{"compound": "Cu5Bi", "space_group": "C2/m", "method": "PBEsol", "⟨d⟩ from the Bi site to its 12 NNs [Å]": 2.774}